Calculated properties

According to rev-vdW-DF2//r2SCAN+rVV10, the reaction Ga(CH3)3(g) + H* → Ga(CH3)2* + CH4(g) (exchange with a surface group; the molecule's C atom bonds to the surface group's H atom, and the rest of the molecule stays on the surface) at a surface Ga atom on H-precovered GaN(0001) (θ_H = 0.75 ML, cell area 1.05 nm²) (remark: not checked against measurements; other bonds change too) has a reaction barrier referenced to the starting point of the path of 2.15 eV and a TS energy vs. separated reactants of 0.98 eV.
According to rev-vdW-DF2//r2SCAN+rVV10, the reaction BH3(g) → BH2* + H* (dissociative adsorption) at two neighbouring atoms of a step's edge (bare C and bare C) on H-precovered 4H-SiC(0001) surface with bilayer steps, bare only where the reaction needs open sites (slab model with a 2.62 nm² lateral cell) (remark: r2SCAN+rVV10 missed its lab check on barriers; a spin crossing wasn't calculated) has an activation energy from the adsorbed state of -0.01 eV, a TS energy vs. separated reactants of -0.84 eV and a backward reaction barrier of 3.61 eV.
According to BEEF-vdW on rev-vdW-DF2 geometries, an ordered monolayer of the thiol C8H18S (R-SH → RS* + H*, R = octyl, H* on a surface anion) on clean AlN(10-10) surface (3.24 molecules/nm², 1 per cell) (remark: this kind of calculation missed its lab check; such changes were mostly too negative) has a ΔΦ (vacuum level shift, no band bending) of -0.80 eV.
According to PBEsol (partly with r2SCAN force constants) + T-matrix and Boltzmann transport, a magnesium dopant on a boron site in cubic boron phosphide (q = -1, no scattering by free electrons or holes) (remark: the same calculation in r2SCAN missed its lab check on dopants that give free carriers) has a lattice thermal conductivity at room temperature for a defect concentration of 1 × 10¹⁷ cm⁻³ of 490 W/m-K, a lattice component of the thermal conductivity at room temperature with 1 × 10¹⁸ defects per cm³ of 459 W/m-K, a lattice heat conductivity for 1 × 10¹⁹ defects per cubic centimeter at room temperature of 341 W/m-K, a 300 K lattice thermal conductivity at a defect density of 1E20 cm-3 of 162 W/m-K and a κ_lat(300 K) at a defect concentration of 1×10²¹ cm⁻³ of 57.8 W/m-K.
According to r²SCAN, the Σ9(221)[1-10] STGB in CsCl-type NiAl with Si substituted for Al (segregant areal density 1.35 nm^-2) (remark: not checked against measurements; a lower structure may exist) has a ΔE_seg, most stable site, referenced to the like site in bulk NiAl (negative for binding) of -0.42 eV.
At the optB86b-vdW on r2SCAN geometries level, dissolved Cu in RuAl (Pm-3m) (rich limits set by the pure elements or spontaneous vacancies, ignoring other compounds) (remark: the same calculation in r2SCAN missed its lab check; this route is in doubt) shows an activation energy for Ru-vacancy-mediated diffusion at equilibrium under Ru-rich conditions, referenced to the most stable site of 3.82 eV, a Q (V_Al mechanism, equilibrium, Ru-rich, from the most stable site) of 6.08 eV, a Q (V_Ru mechanism, equilibrium, Al-rich, from the most stable site) of 2.56 eV and an activation energy for Al-vacancy-mediated diffusion at equilibrium under Al-rich conditions, referenced to the most stable site of 9.85 eV.
According to HSE06+rVV10 on r2SCAN+rVV10 geometries, single Bi atom on free-standing pristine h-BN monolayer (adatom at its adsorption site, supercell with 72 sheet atoms) has a highest occupied molecular orbital (HOMO) energy with respect to the vacuum on the atom's side of the sheet of -5.59 eV and an energy of the lowest unoccupied state referenced to the atom-side vacuum level of -2.87 eV.
At the HISS level, O-vacancy defect near the interface of an amorphous SiO2 film on amorphous InGaZnO4 (distance to interface 2 = 3.1 Å, in a-InGaZnO4, nearest neighbors 1 × Ga, 1 × In, 1 × Zn) (remark: one site in one model; not converged with the cell's size; a lower structure may be missing; the same calculation in HSE06 missed its lab check) shows a spacing of the (q/q−1) and (q+1/q) charge transition levels, U_eff = ε(q/q−1) − ε(q+1/q), at q = +1 of -0.24 eV.